DFT results

When Y2CuZnAs2O2 (P-4m2) is calculated with MACE-MPA-0 (machine-learned potential), the cell volume per atom is 16.7 Å³/atom.
We ran rSCAN on Na2AsF5 (I4mm) and found that its cell volume per atom is 13.2 Å³/atom.
When SnZnAu2SeTe3 (Cm) is calculated with PBEsol, the cell volume per atom is 29.5 Å³/atom.
We ran PBEsol on ZnNiPdCa2 (Imm2) (under biaxial strain of -1.5% in the (001) plane) and found that its cell volume per atom is 19.3 Å³/atom.
We ran MACE-MPA-0 (machine-learned potential) on Sn4Si3C (P3m1) (under biaxial strain of +0.75% in the (0001) plane) and found that its cell volume per atom is 25.0 Å³/atom.
When B20 AlPt (P213) (uniaxially strained by +2.4% along [111]) is calculated with HSE06, the cell volume per atom is 14.6 Å³/atom.
We ran AM05 on BiInS2 (R-3m) and found that its cell volume per atom is 25.6 Å³/atom.
We ran HSE06 on TlAgGeCl6 (P312) and found that its cell volume per atom is 30.2 Å³/atom.
When VLi3S3Se (R3m) is calculated with vdW-DF3-opt1, the cell volume per atom is 25.4 Å³/atom.
When CsCa2NaCl6 (R3) is calculated with r2SCAN, the cell volume per atom is 29.6 Å³/atom.
We ran revTPSS on CuIn2PSe2 (I-4m2) (at 4 GPa) and found that its cell volume per atom is 23.6 Å³/atom.
We ran PET-OMat-S (machine-learned potential) on Ga2Al2AsSb3 (P3m1) and found that its cell volume per atom is 28.7 Å³/atom.
We ran PET-OMat-S (machine-learned potential) on GaAlNi4Zr4Sb2 (I-4) and found that its cell volume per atom is 18.3 Å³/atom.
When AuZnSrBa3 (Pmm2) is calculated with MACE-MPA-0 (machine-learned potential), the cell volume per atom is 43.7 Å³/atom.
When ScBS3 (C2/m) is calculated with optB88-vdW, the cell volume per atom is 16.5 Å³/atom.
When ZnPdRhCd (F-43m) is calculated with HSE06, the cell volume per atom is 15.2 Å³/atom.